DFT results

At the r²SCAN+rVV10 level, a single Au adatom at a close-packed step on Au(100) (remark: this method missed its lab check on barriers) shows an activation energy for adatom hopping on the upper terrace of 0.669 eV, an edge-diffusion activation barrier at the lower step edge (hop mechanism) of 0.442 eV, a barrier for adatom descent by rolling over the step edge, from the upper-edge site of 0.817 eV, an Ehrlich-Schwoebel (ES) barrier, hopping mechanism, as descent saddle minus terrace saddle of 0.128 eV, a downhill exchange barrier at the step, from the upper edge of 0.535 eV and a saddle-point energy for step descent by exchange relative to the terrace-diffusion saddle point of -0.154 eV.

According to RPBE, a single Fe adatom at a close-packed step of Cu(100) (remark: the same calculation in r2SCAN+rVV10 missed its lab check on barriers) has an activation energy for adatom hopping on the upper terrace of 0.522 eV, an edge-diffusion activation barrier at the lower step edge (hop mechanism) of 0.302 eV, a barrier for adatom descent by rolling over the step edge, from the upper-edge site of 0.824 eV, an Ehrlich-Schwoebel (ES) barrier, hopping mechanism, as descent saddle minus terrace saddle of 0.375 eV, a downhill exchange barrier at the step, from the upper edge of 0.400 eV and a saddle-point energy for step descent by exchange relative to the terrace-diffusion saddle point of -0.048 eV.

At the RPBE level, a single adatom of Fe at a step of type A (square microfacet) on Co(0001) (remark: the same calculation in r2SCAN+rVV10 missed its lab check on barriers) shows an activation energy for adatom hopping on the upper terrace of 0.113 eV, an edge-diffusion activation barrier at the lower step edge (hop mechanism) of 0.265 eV, a barrier for adatom descent by rolling over the step edge, from the upper-edge site of 0.688 eV, an Ehrlich-Schwoebel (ES) barrier, hopping mechanism, as descent saddle minus terrace saddle of 0.741 eV, a downhill exchange barrier at the step, from the upper edge of 0.401 eV and a saddle-point energy for step descent by exchange relative to the terrace-diffusion saddle point of 0.455 eV.

According to PBEsol, a single Ag adatom at a close-packed step of Pt(100) (remark: the same calculation in r2SCAN+rVV10 missed its lab check on barriers) has an activation energy for adatom hopping on the upper terrace of 0.584 eV, an edge-diffusion activation barrier at the lower step edge (hop mechanism) of 0.372 eV, a barrier for adatom descent by rolling over the step edge, from the upper-edge site of 0.674 eV and an Ehrlich-Schwoebel (ES) barrier, hopping mechanism, as descent saddle minus terrace saddle of 0.098 eV.

According to r²SCAN+rVV10, a single Nb adatom at a close-packed step of Mo(110) (remark: this method missed its lab check on barriers; the slab's magnetism may be an artefact) has an activation energy for adatom hopping on the upper terrace of 0.473 eV, an edge-diffusion activation barrier at the lower step edge (hop mechanism) of 0.573 eV, a barrier for adatom descent by rolling over the step edge, from the upper-edge site of 1.565 eV, an Ehrlich-Schwoebel (ES) barrier, hopping mechanism, as descent saddle minus terrace saddle of 1.533 eV, a downhill exchange barrier at the step, from the upper edge of 0.717 eV and a saddle-point energy for step descent by exchange relative to the terrace-diffusion saddle point of 0.684 eV.

At the RPBE level, a single Sn adatom at a B step (with a triangular microfacet) of Ir(111) (remark: the same calculation in r2SCAN+rVV10 missed its lab check on barriers) shows an activation energy for adatom hopping on the upper terrace of 0.122 eV, an edge-diffusion activation barrier at the lower step edge (hop mechanism) of 0.369 eV, a barrier for adatom descent by rolling over the step edge, from the upper-edge site of 0.381 eV and an Ehrlich-Schwoebel (ES) barrier, hopping mechanism, as descent saddle minus terrace saddle of 0.163 eV.

According to RPBE, an isolated Al adatom at an Zn-alloyed A-type step edge on Al(111) (Zn in alternate edge sites) (remark: the same calculation in r2SCAN+rVV10 missed its lab check on barriers; the adatom is metastable, as it's lower once it enters or rearranges the surface; the added element's arrangement is assumed) has an activation energy for adatom hopping on the upper terrace of 0.041 eV, an edge-diffusion activation barrier at the lower step edge (hop mechanism) of 0.383 eV, a downhill exchange barrier at the step, from the upper edge of 0.000 eV and a saddle-point energy for step descent by exchange relative to the terrace-diffusion saddle point of -0.003 eV.

According to RPBE, an isolated Zn adatom at the B-type step (triangular microfacet) on Hf(0001) (remark: the same calculation in r2SCAN+rVV10 missed its lab check on barriers) has an activation energy for adatom hopping on the upper terrace of 0.192 eV, a downhill exchange barrier at the step, from the upper edge of 0.738 eV and a saddle-point energy for step descent by exchange relative to the terrace-diffusion saddle point of 0.588 eV.

At the r²SCAN+rVV10 level, a single adatom of Ir at a step of type A (square microfacet) on Os(0001) (remark: this method missed its lab check on barriers) shows an activation energy for adatom hopping on the upper terrace of 0.761 eV, an edge-diffusion activation barrier at the lower step edge (hop mechanism) of 1.501 eV, a barrier for adatom descent by rolling over the step edge, from the upper-edge site of 0.712 eV, an Ehrlich-Schwoebel (ES) barrier, hopping mechanism, as descent saddle minus terrace saddle of -0.338 eV, a downhill exchange barrier at the step, from the upper edge of 0.969 eV and a saddle-point energy for step descent by exchange relative to the terrace-diffusion saddle point of -0.082 eV.

According to PBEsol, an isolated Fe adatom at the B-type step (triangular microfacet) on Pd(111) (remark: the same calculation in r2SCAN+rVV10 missed its lab check on barriers; the adatom is metastable, as it's lower once it enters or rearranges the surface) has an activation energy for adatom hopping on the upper terrace of 0.149 eV, an edge-diffusion activation barrier at the lower step edge (hop mechanism) of 0.363 eV, a barrier for adatom descent by rolling over the step edge, from the upper-edge site of 0.821 eV, an Ehrlich-Schwoebel (ES) barrier, hopping mechanism, as descent saddle minus terrace saddle of 0.714 eV, a downhill exchange barrier at the step, from the upper edge of 0.108 eV and a saddle-point energy for step descent by exchange relative to the terrace-diffusion saddle point of 0.001 eV.

At the RPBE level, a single Sn adatom at a close-packed step of Ni(100) (remark: the same calculation in r2SCAN+rVV10 missed its lab check on barriers) shows an activation energy for adatom hopping on the upper terrace of 0.451 eV, an edge-diffusion activation barrier at the lower step edge (hop mechanism) of 0.272 eV, a barrier for adatom descent by rolling over the step edge, from the upper-edge site of 0.736 eV, an Ehrlich-Schwoebel (ES) barrier, hopping mechanism, as descent saddle minus terrace saddle of 0.353 eV, a downhill exchange barrier at the step, from the upper edge of 0.838 eV and a saddle-point energy for step descent by exchange relative to the terrace-diffusion saddle point of 0.456 eV.